First-principles data

Task: estimate the harmonic transition-state theory on r2SCAN+rVV10//rev-vdW-DF2 result for HCN(ads) → CN(ads) + H(ads) on Ir(111) with a preadsorbed CN density of 6.8 nm⁻² (1.03 nm² cell) (remark: the same calculation in rev-vdW-DF2 missed its lab check on clean surfaces' barriers; the barrier may be too high, as the path starts above the reactants' lowest state; the layer rearranges into a higher form than its reference, and a lower one may exist; the search may have missed a lower arrangement of the layer).
Answer: log10 of the forward rate constant in s⁻¹ (200 °C) -7.4, log10 of the forward rate constant in s⁻¹ (300 °C) -3.7, log10 of the forward rate constant in s⁻¹ (400 °C) -1.2 and log10 of the reaction probability per collision from the gas (300 °C, if the layer doesn't block it) -7.0

Q: What does r2SCAN+rVV10 give for a shorted capacitor of tetragonal (P4mm) PbZr0.5Ti0.5O3 (001) between V(001) electrodes (17 cation planes thick, ending in PbO, ordered alloy, bcc V strained to fit the film, single domain, at the interface that the polarization points away from) (remark: not checked against measurements; the electrode is strained by up to 5.3%; an interface reacted)?
A: The distance from the film's outermost cations to the electrode's first plane is 2.49 Å, the buckling of the electrode's first plane is 0.06 Å, the Bader charge of the nearer half of the electrode is 9.23 e/nm², the mean Bader charge of the film's outermost O is -1.35 e and the greatest height of the film's O beyond its outermost cations is 2.17 Å.